* C20H16Cl4Cu4As4 (P-1, #2): r²SCAN+rVV10 theoretical band gap 1.61 eV
* 1T-platinum disulfide, ε_biax = +3% in the (10-10) plane: GLLB-SC theoretical band gap 0.98 eV [measured: unstrained PtS2 (P-3m1): band gap = 0.95 eV (layer-type structure)]
* VCo3 (Pm-3m), +3% biaxial strain in the (111) plane: SOGGA density of states within about 0.2 eV of the Fermi level 0.965 states/eV per atom, mean Fermi velocity 2.545 10⁵ m/s, energy relative to the unstrained cell 34.55 meV/atom, mean in-plane stress, positive in tension 16.67 GPa
* Mo (Im-3m): PBEsol+DMFT largest lasting moment of a d shell in the paramagnet 0.043 μB, largest instantaneous moment of a d shell 1.750 μB, mass enhancement of the quasiparticles 1.100
* CrCu7 (Fm-3m, #225): vdW-DF2 (remark: doubtful: it includes the strain energy of another functional's geometry) formation energy 0.15 eV/atom
* Ag2Sb2MnSe6 (C2, #5), C2 atomic arrangement with 67% mixed pairs: HSE theoretical band gap 0.00 eV
* PtAl (R-3m, #166): r²SCAN+rVV10 volume 16.9 Å³/atom
* Ni2SnSb (P-6m2, #187): MS1 theoretical band gap 0.00 eV
* Co2Pt7 (P-31m, #162): HSE magnetic moment 0.81 μB/atom
* orthorhombic BeSiN2 (Pna21), +0.75% biaxial strain in the (001) plane: HSE theoretical band gap 6.53 eV
* ScSb3Se4TeS (Pm, #6), 1.5 GPa: HSE06+D3 volume 26.0 Å³/atom
* 2H-tungsten ditelluride (P6_3/mmc, #194), 3 GPa: r²SCAN+rVV10 volume 24.2 Å³/atom